Q: What does MACE-MPA-0 (machine-learned potential) give for Cu6Se3S in R3?
A: The volume per atom is 17 Å3/atom.